* aqueous conversion of [WO2(C6H5O3)(OH)(H2O)] (distorted octahedral, singlet, ligand bound by 1 carbonyl O and 1 phenolic O) to [WO2(C6H5O3)(OH)] (trigonal bipyramidal, singlet, ligand bound by 1 carbonyl O and 1 phenolic O), balanced by liquid water; ligand, in any protonation state: maltolate: ωB97M-V/SMD//B3LYP-D4 with no outer waters (remark: not checked against measurements) change in standard Gibbs free energy at 25 °C 11.0 kJ mol⁻¹
* vanadium iridium boride V2IrB2 (space group No. 58), r2SCAN structure, axes c < a < b: PBEsol + Boltzmann transport with a constant mean free path (remark: the same calculation in r2SCAN missed its lab check; so anisotropic that a polycrystal's value can lie far from the mean) apparent carrier concentration from the magnitude of the mean Hall coefficient at 295 K 9.86 ×10²² cm⁻³, μ_Hall/ℓ (T = 295 K, MFP ℓ in nm) 0.477 cm²/(V s)
* MoF6 adsorbate on the clean (0001) surface of ruthenium, coverage 0.99 per nm², reacted: split into MoF5 (on Ru) and F (on Ru), 1 Mo-F bond opened: r²SCAN+rVV10 (remark: this method missed its lab check; other products may be lower) reaction energy for chemisorption from the gas, with reaction at the surface (negative = exothermic) -2.74 eV
* Ir_6/β-Si3N4(0001) (bare surface): r²SCAN+rVV10 (remark: the surface is metastable, as it has a lower form; this method missed its lab check; reactions weren't searched for, so a lower one may exist) energy of the surface-bond-breaking configuration relative to the lowest-energy intact configuration 0.01 eV
* surface reaction H2_ads + Br_ads → HBr_ads + H_ads on Mo(110): RPBE//rev-vdW-DF2 (remark: not checked against measurements) energy change of the surface reaction, each species adsorbed on its own 1.53 eV
* zinc indium gallium oxide ZnInGaO4 (space group No. 160), point defect Sn_Ga, ordered model, charge +1, no free-carrier scattering, averaged over directions: r²SCAN + T-matrix and Boltzmann transport (remark: this method missed its lab check on dopants that give free carriers; the defect's scattering is probably a little low; the real, disordered material conducts heat much less well) n_defect for a 10% reduction in κL at 300 K 1.7e+20 per cm³
* Si(100)-(2×1), with one OH and one H on each dimer, and every OH on the same side of the row, C atom (bonded to 3 H and C; one of 3 alike) of intact adsorbed AlEt3, coverage 0.85 per nm²: r²SCAN ΔSCF on r²SCAN+rVV10 geometries (remark: its lab check passed, but had no case like this) C 1s core ionization energy (relative to the vacuum level of the surface with no adsorbate, calibrated using one experimental peak) 288.58 eV
* GeO2 (rutile, P4₂/mnm, clean (110) surface), etch step *Ge + *OH + HF(g) → *Ge-F + H2O(g) (HF turning OH into H2O; once the site has reacted with 1 HF), 1.07 nm² cell: r²SCAN+rVV10 (remark: not checked against measurements; a better way to the gas may need less; sensitive to the slab's thickness) maximum energy climb along the path through desorption, from any state to a later one 2.16 eV
* gas-phase reaction Ti(NCO)(NMe2)3 → Ti(NMe2)3 + NCO: a collision-limit estimate on PBE0-D3(BJ) (remark: not checked against measurements) upper-bound log10 k(p→∞) at 200 °C, with k in s⁻¹ -33.6, upper-bound log10 k(p→∞) at 300 °C, with k in s⁻¹ -24.4, upper-bound log10 k(p→∞) at 400 °C, with k in s⁻¹ -18.0
* H2SO4-assisted Si-O hydrolysis step in aqueous etching of SiO2 (modeled by the SiF3-OSiH3 cluster), 3 further explicit waters, etchant at 1 mol/L, its parts already together, associative path: ωB97M-V/SMD//B3LYP-D4 (remark: this method missed its lab check) Gibbs free energy barrier at 25 °C (largest rise from the reactants or any preceding minimum) 45.8 kJ mol⁻¹, lg(k/s⁻¹) per bond from Eyring theory at 25 °C and c(preassociated etchant) = 1 mol/L 4.8
* a-Ga-Zn-O (cation ratio Ga:Zn = 1:2), O vacancy (charge +1; the missing O was bonded to 1 Ga and 3 Zn; nearest metals Zn at 2.0 Å, Zn at 2.1 Å, Zn at 2.3 Å, Zn at 3.0 Å and Ga at 3.0 Å): LAK on r²SCAN geometries (remark: not checked against measurements; a learned potential made the glass; this form is never the stable one in HSE06) square root of the second central moment of the full EPR spectrum due to In, Ga and H hyperfine interactions 1.5 mT, standard deviation of the full EPR spectrum due to In, Ga and H hyperfine splittings excluding the largest-contributing nucleus 0.7 mT, spin-density participation ratio normalised to a cell of about 160 atoms 0.068
* Re grain-boundary diffusion in fcc Ir along the Σ5 (210)[001] symmetric tilt boundary: RPBE (remark: the same calculation in r2SCAN missed its lab check) Em of the substitutional Re–Ir vacancy pair along [001] 1.90 eV, Em of the substitutional Re–Ir vacancy pair along [1-20] 1.95 eV, Em(Re_i) along [001], interstitial or interstitialcy 1.51 eV, Em(Re_i) along [1-20], interstitial or interstitialcy 1.69 eV
* 180° DW on (31-40) in wurtzite-type BeO, an IDB* with a kink every 3½ cells, whose step moves those kinks, at +2% biaxial strain across the polar axis: r²SCAN+rVV10 (remark: not checked against measurements) domain wall energy 231.9 mJ/m², domain-wall motion barrier per unit wall area 128.9 mJ/m², critical electric field for barrier-free rigid-wall translation at 0 K 33 MV/cm, change in polarization across the domain wall 237.6 μC/cm²
* A-type La2O3, point defect Zn_La, net spin 0 μB at charge -1 and 1 μB at charge -2: DFT (r2SCAN) (remark: one charge is never the lowest (negative U); one vibration describes it poorly; from an extrapolated curve; such barriers missed their lab check, and real ones can be far lower) classical barrier to electron trapping by the defect in charge state -1, from configuration-coordinate curves 0.32 eV, electron capture barrier from Marcus theory (initial charge state -1) 0.29 eV
* gaseous AsH3, name: arsine: ωB97X-D3(BJ) ZPE correction 0.609 eV
* wurtzite GaN with Sc on 50% of the cation sites, with the dopants filling whole columns along c, stress-free, Ga24Sc24N48 cell, uniform polarization reversal through the layered hexagonal structure: HSE06 on r²SCAN+rVV10 geometries (remark: not checked against measurements) barrier height for polarization switching 93.9 meV per formula unit
* sp²-hybridized amorphous BN, reaction B-N + NH3 → B-NH2 + H-N of one molecule with one B-N bond, at one 1.46 Å bond picked as typical, with the attacked B bonded to 3 N, and the leaving N to 3 B at angles of 106° and 128° to the bond: r²SCAN+rVV10 (remark: the glass is a bond-switching model; the molecule is no longer intact at the start) calculated zone-centre energy gap of the cell before the neighbouring molecule reacts 2.45 eV
* electron-attachment-induced fragmentation of vapor-phase CoOF2 into CoF2⁻ and neutral O: CCSD(T)//ωB97X-D3(BJ) (remark: not checked against measurements; some of this molecule's thresholds have a large triples correction; spin-contaminated) thermodynamic threshold energy at 0 K 0.15 eV
* molybdenum carbide MoC (space group No. 187), aluminum impurity atoms dissolved, rich limits set by the pure elements or spontaneous vacancies, ignoring other compounds: DFT (r2SCAN) (remark: this method missed its lab check) equilibrium activation energy for diffusion by the Mo vacancy mechanism, relative to its most stable site (Mo-rich limit) 8.04 eV, C-rich equilibrium activation enthalpy of diffusion via V_Mo, with its most stable site as the zero of energy 7.62 eV
* gas-phase reaction CaF2 → CaF + F: PBE0-D3(BJ) (remark: not checked against measurements) bond dissociation energy at 298 K (as an enthalpy) 568.5 kJ mol⁻¹, entropy of reaction, ΔS_rxn (T = 298 K, P = 1 bar) 114 J/(mol K)
* amorphous mixed oxide of indium, gallium and zinc in the atomic proportions 3:1:1, Zn atom (bonded to 4 O; 3.37 Å from the defect) at an O vacancy holding one H (charge -1; as H on metal; the missing O was bonded to 3 In; nearest metals In at 1.8 Å, In at 1.9 Å, In at 2.1 Å, Ga at 3.5 Å and In at 3.7 Å): LAK on r²SCAN geometries (remark: such values missed their lab check; a learned potential made the glass; it may ionize in a larger cell; metals trap two of the electrons, and in HSE06 such forms are almost never as stable as charge +1) ⁶⁷Zn NMR quadrupolar coupling parameter C_Q -12.4 MHz
* isolated slab with 6 metal-atom layers built from bulk ferroelectric Pca21 Hf0.5Zr0.5O2 in the (001) orientation, polar axis c, Hf and Zr in alternate planes, with 2 HF taken up on each face per 26 Å² cell, faces named by its polarization as cut: r²SCAN+rVV10 (remark: not checked against measurements; the film left that phase as it relaxed, and what it became depends on the search) mean bond distance from F to its 2 nearest-neighbor cations at the surface the polarization points away from 2.15 Å, mean atoms-in-molecules (AIM) charge per F atom bonded to 2 cations at the negative (P−) polar face -0.78 e, mean bond distance from O to its 3 nearest-neighbor cations at the surface the polarization points away from 2.07 Å, mean atoms-in-molecules (AIM) charge per O atom bonded to 3 cations at the negative (P−) polar face -1.29 e, d_avg(OH–cation) for 2-fold coordination at the negative polar surface 2.15 Å, mean net charge from Bader analysis of OH with 2 cation neighbours on the polarisation's negative face -0.65 e
* RuCp2 adsorbed on hydroxylated monoclinic HfO2(001), with 7.6 bridging OH per nm², coverage 0.95 per nm², intact: rev-vdW-DF2//r²SCAN+rVV10 (remark: not checked against measurements) adsorption energy, negative when adsorption is favourable -0.60 eV
* CuAl2 intermetallic (space group No. 140), F-O interstitial pair, θ phase structure, 96-site supercell: DFT (r2SCAN) F–O distance in the lowest-energy configuration found 2.94 Å
* gas-phase dissociative electron attachment e⁻ + EtNH2 → CH3CHNH2 + H⁻, parent molecule: ethylamine: CCSD(T)//ωB97X-D3(BJ) (remark: not checked against measurements) thermodynamic threshold energy at 0 K 3.17 eV
* the gas-phase dissociative ionization e⁻ + Ni(CO)(PH3) → Ni(CO)⁺ + PH3 + 2 e⁻: PBE0-D3(BJ)//ωB97X-D3(BJ) (remark: not checked against measurements; the double hybrid and the other functionals disagree) thermodynamic threshold energy at 0 K 8.88 eV
* PH3 adsorbed on the Co/Si-terminated CoSi(100) surface: optB88-vdW//rev-vdW-DF2 (remark: the same calculation in rev-vdW-DF2 missed its lab check) surface binding energy of the adsorbate, Eb (negative if bound) -1.63 eV
* baddeleyite (ZrO2), Vac_O-Cl_O complex, charge -2, spin 1/2, on the O site with 4 Zr at a mean 2.21 Å and the O site with 3 Zr at a mean 2.09 Å, about C1 symmetry, nucleus: Zr with 7 O at 2.05 to 2.40 Å, 5.65 Å from the atom with the most spin: hybrid DFT (HSE06) (remark: not checked against measurements) e²qQ/h (⁹¹Zr) 23.3 MHz, η 0.69
* alpha-Al2O3 (space group No. 167), Vac_Al-N_O complex, charge -1, spin 1/2, about C1 symmetry, nucleus: Al with 5 O at 1.76 to 2.10 Å and 1 N at 2.01 Å, 2.01 Å from the atom with the most spin: hybrid DFT (HSE06) ²⁷Al quadrupolar coupling constant 5.85 MHz, η 0.27, Voronoi spin population of the atom -0.004 electrons, spin-up minus spin-down s occupation in the atom's PAW sphere -0.002 electrons, p-projected spin magnetization within the atom's PAW sphere -0.004 electrons
* SiCl4 adsorbed on hydroxylated bixbyite In2O3(111), with 3.4 bridging OH per nm², coverage 0.56 per nm², reacted: split into SiCl3 (on O) and Cl (on In), 1 Si-Cl bond opened: r²SCAN+rVV10 (remark: not checked against measurements; other products may be lower) reaction energy for chemisorption from the gas, with reaction at the surface (negative = exothermic) -2.89 eV
* La-doped HfO2/SiO2 gate stack on Si(001), O atom (bonded to 1 Si at 1.64 Å and 2 Hf at 2.14 to 2.16 Å; 0.4 Å into the amorphous SiO2 from the SiO2/HfO2 interface nearest the channel's upper face) in a stack: PBEsol ΔSCF on HSE06 geometries (remark: atoms' shifts narrowly missed their lab check; one small model of the interface) ΔBE(O 1s) vs. the interior mean of the a-SiO2 on the channel's top surface -0.47 eV, O 1s ΔBE (initial-state part, ref. mean BE inside a-SiO2 on the top side of the channel) 0.13 eV, O 1s final-state shift vs. the mean peak position inside the a-SiO2 on the channel's top face -0.60 eV
* Cu (space group No. 225), in biaxial tension in (111), equal strains in the plane, free along its normal: DFT (r2SCAN) (remark: not checked against measurements; approximate; only a few wavevectors were tested) true stress at the onset of the first instability (elastic) 15.6 GPa, biaxial ε_eng at instability onset 11.1 %